Simulation summary

compound & case & theory & remark & initial-state contribution to the In 1s binding energy shift from the average over In atoms in the defect-free film [eV] & In 1s BE shift (initial state only, same atom, defective minus pristine) [eV] \\
\hline
amorphous form of InGaZnO₄ & In atom (bonded to 5 O; 3.90 Å from the defect) at an O vacancy holding two H (charge 0; as one H on metal and a hydroxyl; the missing O was bonded to 3 In; nearest metals In at 2.0 Å, In at 2.2 Å, In at 2.3 Å, Zn at 3.0 Å and In at 3.2 Å) & DFT-r2SCAN & not checked against measurements; a learned potential made the glass; includes a lasting rearrangement of the glass; with the core hole its sign may differ & 0.68 & 0.18 \\